r²SCAN gives the Li-Li pair ($\mathrm{Li_{Ga}}$–$\mathrm{Li_{i}}$) in alpha-GaN (charge -1, Cs symmetry, local vibrational mode: the 4th highest of 9 found about its light atoms, in a phonon gap) (remark: its lab check passed, but had no case like this; further local modes may be missing) an isotope shift of the harmonic wavenumber (⁶Li in place of ⁷Li at both of the defect's Li) of 22.3 cm-1.
HSE06 ΔSCF on r2SCAN+rVV10 geometries predicts that a Mo atom (in ClMoO2; bonded to 2 O and Cl, and to O of the surface) of the adsorbed product of the step O-H* + MoO2Cl2 → O-MoO2Cl* + HCl on GaAs(110), with one OH on each top Ga and one H on each top As (coverage 0.74 per nm²) (remark: its lab check passed, but had no case like this; the surface is metastable, as it has a lower form; its calibration, in a metal, may not carry over; the product may have lower forms; less sure, as electrons probably drifted into a level that the hole pulls down; functionals disagree widely; less sure for a transition metal in a compound) has a core-level Mo 3d5/2 binding energy (from the vacuum level of the adsorbate-free surface, calibrated to one measured line) of 237.61 eV.
RPBE//rev-vdW-DF2 gives atomic Ir bound to the zinc-modified Ir(111) surface (9.7 Zn adatoms per nm²) (surface cell area 1.03 nm²) (remark: the same calculation in rev-vdW-DF2 missed its lab check on clean surfaces) a formation energy (against Ir(s)) of 0.82 eV and a change in adsorption energy from the clean surface (positive if weaker) of -0.90 eV.
HSE06 on r2SCAN geometries predicts that an In atom (bonded to 5 O; 2.60 Å from the defect) at an O vacancy holding two H (charge +2; as one H on metal and a hydroxyl; the missing O was bonded to 3 In and 1 Zn; nearest metals Zn at 1.9 Å, In at 2.2 Å, In at 2.2 Å, In at 2.7 Å and Zn at 3.3 Å) in amorphous In-Zn oxide (In:Zn = 1:1) (remark: such values missed their lab check, which had only other elements; a learned potential made the glass; the structure isn't a minimum in HSE06) has a quadrupole coupling C_Q of ¹¹⁵In of -160 MHz.